compound & system & method & remark & ⁷¹Ga quadrupole coupling C_Q (eQV_zz/h) [MHz] \\
\hline
amorphous InGaZnO₄ & Ga atom (bonded to 4 O; 3.03 Å from the defect) at an O vacancy (charge 0; the missing O was bonded to 2 In and 1 Ga; nearest metals In at 1.9 Å, In at 1.9 Å, Ga at 3.0 Å, In at 3.1 Å and Ga at 3.5 Å) & HSE06 on r2SCAN geometries & such values missed their lab check; a learned potential made the glass & 27.6 \\